At the GGA-PBEsol level, Nb2ZnC (P63/mmc) shows a lowest ω_opt(Γ) (< 0 if imaginary) of 69.19 cm^-1.
According to r²SCAN, orthorhombic MgB2O4 (Cccm) has a lowest ω_opt(Γ) (< 0 if imaginary) of 86.96 cm^-1, a mean electronic dielectric constant ε_∞ of 2.828 and a n_∞ (orientational average) of 1.682. As measured, MgB2O4 (phase not stated) has a refractive index of 1.605 (at 589 nm, least principal value).
According to r²SCAN+D3(BJ), H2HgNCl (Pmma) has a lowest ω_opt(Γ) (< 0 if imaginary) of 45.27 cm^-1.
According to r²SCAN, cubic Fe3Se4 (Fd-3m) (under 5 GPa pressure) (remark: doubtful) has a lowest ω_opt(Γ) (< 0 if imaginary) of 85.97 cm^-1.
At the r²SCAN level, eta-AuSn4 (Ccce) (-0.8% [100] uniaxial strain) shows a lowest ω_opt(Γ) (< 0 if imaginary) of 33.25 cm^-1.
At the r²SCAN level, orthorhombic Zn3Ag (Cmmm) shows a lowest ω_opt(Γ) (< 0 if imaginary) of 70.49 cm^-1.
According to r²SCAN, monoclinic BiSbV2O8 (P2) (biaxially strained by +3% in the (100) plane) has a lowest ω_opt(Γ) (< 0 if imaginary) of -41.17 cm^-1, a mean electronic dielectric constant ε_∞ of 4.129 and a n_∞ (orientational average) of 2.032.
At the GGA-PBEsol level, SnHfO3 (R3m) shows a lowest ω_opt(Γ) (< 0 if imaginary) of 122.4 cm^-1, a mean electronic dielectric constant ε_∞ of 5.845, a n_∞ (orientational average) of 2.418 and a n_e − n_o of -0.083.
According to HSE06, orthorhombic Ga5AlP4Sb2 (Pmm2) has a lowest ω_opt(Γ) (< 0 if imaginary) of 54.60 cm^-1.
At the GGA-PBEsol level, monoclinic Al5N2PSbAs (Cm) (remark: doubtful: the cells may differ in a second way, such as a distortion that only some of them made, so their differences needn't come from the stated change) shows a lowest ω_opt(Γ) (< 0 if imaginary) of 70.67 cm^-1.
At the HSE06 level, tetragonal VCr7 (I4/mmm) shows a lowest ω_opt(Γ) (< 0 if imaginary) of 200.2 cm^-1.
According to GGA-PBEsol, rhombohedral Na2CaGeCl6 (R3) has a lowest ω_opt(Γ) (< 0 if imaginary) of 76.99 cm^-1, a mean electronic dielectric constant ε_∞ of 3.324, a n_∞ (orientational average) of 1.823 and a n_e − n_o of 0.007.
According to GGA-PBEsol, cubic Hf3ZrCN3 (Pm-3m) ((110) in-plane biaxial strain of +1.6%, no out-of-plane cell relaxation) has a lowest ω_opt(Γ) (< 0 if imaginary) of 143.5 cm^-1.
According to HSE06, tetragonal Mo2IrSi3 (P4/mmm) has a lowest ω_opt(Γ) (< 0 if imaginary) of 36.17 cm^-1.
According to rigid-ion Morse (force field), tetragonal ZrSnO4 (I-4m2) ((001) in-plane biaxial strain of +2.4%, no out-of-plane cell relaxation) has a lowest ω_opt(Γ) (< 0 if imaginary) of 175.4 cm^-1.
According to PET-OMat-S (machine-learned potential), monoclinic ScBiO4 (C2/c) has a lowest ω_opt(Γ) (< 0 if imaginary) of 88.18 cm^-1.